First-principles data

r²SCAN predicts that Au3AgZn4 (space group #166) (under 10 GPa pressure) has a lowest ω_opt(Γ) (< 0 if imaginary) of 54.10 1/cm.